Computed values

formula  symmetry  case  method  remark  nearest-neighbour C–F distance, charge state +2 [angstrom]  displacement of C from the lattice site in charge state +2 [angstrom]  nearest-neighbour C–F distance, charge state 0 [angstrom]  displacement of C from the lattice site in charge state 0 [angstrom]  nearest-neighbour C–F distance, charge state -1 [angstrom]  displacement of C from the lattice site in charge state -1 [angstrom]
CaF₂  Fm3̄m, no. 225  C-on-Ca substitution  r²SCAN  this charge state isn't settled  1.31  0.76  1.31  1.22  1.31  1.47